Calculated properties

Calculations on a palladium substitutional on zirconium in monoclinic O2Zr (P2_1/c) (defect charge of 0) with r2SCAN yield a net atomic charge from Bader analysis for one Zr atom 3.8 Å from the center of the defect of 2.66 e.